Calculated properties

We ran HSE06 on a (001)-oriented Mn2Ge surface in I4/mmm, no. 139 (6.1 Å film) (remark: doubtful) and found that its work function φ is 4.36 eV.
We ran r2SCAN on the (100) surface of Rh4CoNi5 in C2/m (6.4 Å film) and found that its near-Fermi-level density of states (DOS, window half-width ≈ 0.2 eV) is 0.912 states/eV per atom, its spin polarization ratio near the Fermi energy is -62.44 % and its highest spin moment of any atom is 2.221 Bohr magnetons.
When manganese replacing copper (site 1 of 4) in Mg3Cu8In in Cm, no. 8 (1 in 24) is calculated with r2SCAN, the ΔE_sub is 0.17 eV.
We ran r2SCAN+rVV10 on neutral antisite silver on the zinc sublattice (site 3 of 3) in Sr2AgZn4Ga3 in P-4m2, no. 115 (30-atom cell) and found that its near-Fermi-level density of states (DOS, window half-width ≈ 0.4 eV) is 0.381 states/eV per atom.